According to PBE0-D4//rev-vdW-DF2, solid Zr2(C8H13O3)2(OiPr)6 (C8H13O3 has SMILES CC([O-])=CC(=O)OC(C)(C)C) (P-1 molecular crystal with 2 formula units in the primitive unit cell) (remark: the same calculation in rev-vdW-DF2 missed its lab check on differences between like compounds; melting and decomposition are ignored; this method overstates metal-organics' vapor pressures, on average over tenfold; a very soft mode may overstate the entropy and pressure) has a log10(p_vap/Pa) at 25 °C of -3.0, a log10(p_vap/Pa) at 125 °C of 3.4, a log10(p_vap/Pa) at 175 °C of 5.6, a log10(p_vap/Pa) at 225 °C of 7.3 and a sublimation point at 1 Torr of 373 K. At the r2SCAN+rVV10//rev-vdW-DF2 level, solid Sn(C5H8NS2)(Me)2Cl (C5H8NS2 has SMILES S=C([S-])N1CCCC1) (molecular crystal, space group P-1, 2 formula units per primitive cell) (remark: the same calculation in rev-vdW-DF2 missed its lab check on differences between like compounds; melting and decomposition are ignored) shows a log10(p_vap/Pa) at 25 °C of -4.4, a log10(p_vap/Pa) at 100 °C of -0.1, a log10(p_vap/Pa) at 150 °C of 1.9, a log10(p_vap/Pa) at 200 °C of 3.5 and a sublimation point at 1 Torr of 429 K. According to r2SCAN-D4//rev-vdW-DF2, solid Sn(Me)3(OH) (chain structure, space group P21, an ordered model of a disordered crystal) (remark: the same calculation in rev-vdW-DF2 missed its lab check on differences between like compounds; melting and decomposition are ignored; this method overstates metal-organics' vapor pressures, on average over tenfold) has a log10(p_vap/Pa) at 0 °C of -1.0, a log10(p_vap/Pa) at 25 °C of 0.4, a log10(p_vap/Pa) at 50 °C of 1.6, a log10(p_vap/Pa) at 100 °C of 3.6 and a sublimation point at 1 Torr of 334 K. At the r2SCAN+rVV10//rev-vdW-DF2 level, solid Co(C7H10N2)2(C8H5F3NO)2 (C7H10N2 has SMILES CN(C)c1ccncc1, C8H5F3NO has SMILES [O-]C(=Cc1ccccn1)C(F)(F)F) (molecular crystal, space group P-1, 1 formula unit per primitive cell) (remark: the same calculation in rev-vdW-DF2 missed its lab check on differences between like compounds; melting and decomposition are ignored; a free molecule has an imaginary mode; a very soft mode may overstate the entropy and pressure) shows a log10(p_vap/Pa) at 25 °C of -20.4, a log10(p_vap/Pa) at 275 °C of -1.3, a log10(p_vap/Pa) at 325 °C of 0.6, a log10(p_vap/Pa) at 375 °C of 2.2 and a sublimation point at 1 Torr of 645 K. At the r2SCAN+rVV10//rev-vdW-DF2 level, solid Nb(C9H20N3)(NMe2)4 (C9H20N3 has SMILES CCN=C([N-]C(C)(C)C)N(C)C) (molecular crystal, P21/c symmetry, primitive-cell Z = 4, hypothetical structure with the Ta analogue as template) (remark: the same calculation in rev-vdW-DF2 missed its lab check on differences between like compounds; melting and decomposition are ignored) shows a log10(p_vap/Pa) at 25 °C of -5.9, a log10(p_vap/Pa) at 125 °C of -0.2, a log10(p_vap/Pa) at 175 °C of 1.6, a log10(p_vap/Pa) at 225 °C of 3.1 and a sublimation point at 1 Torr of 463 K. According to r2SCAN-D4//rev-vdW-DF2, SnBr4(s) (P21/c molecular crystal with 4 formula units in the primitive unit cell) (remark: the same calculation in rev-vdW-DF2 missed its lab check on differences between like compounds; melting and decomposition are ignored) has a log10(p_vap/Pa) at -25 °C of 2.6, a log10(p_vap/Pa) at 25 °C of 4.4, a log10(p_vap/Pa) at 75 °C of 5.7 and a sublimation point at 1 Torr of 238 K. At the r2SCAN+rVV10//rev-vdW-DF2 level, solid Dy(iPr-guan)3 (P-1 molecular crystal with 2 formula units in the primitive unit cell) (remark: the same calculation in rev-vdW-DF2 missed its lab check on differences between like compounds; melting and decomposition are ignored) shows a log10(p_vap/Pa) at 25 °C of -8.8, a log10(p_vap/Pa) at 150 °C of -0.7, a log10(p_vap/Pa) at 200 °C of 1.3, a log10(p_vap/Pa) at 250 °C of 2.9 and a sublimation point at 1 Torr of 498 K. According to r2SCAN+rVV10//rev-vdW-DF2, solid Al(NMe3)H3 (molecular crystal, space group R3m, 1 formula unit per primitive cell, hypothetical packing copied from the Ga analogue) (remark: the same calculation in rev-vdW-DF2 missed its lab check on differences between like compounds; melting and decomposition are ignored; the crystal has an imaginary mode) has a log10(p_vap/Pa) at 0 °C of -0.1, a log10(p_vap/Pa) at 25 °C of 1.0, a log10(p_vap/Pa) at 50 °C of 1.9, a log10(p_vap/Pa) at 100 °C of 3.4 and a sublimation point at 1 Torr of 329 K.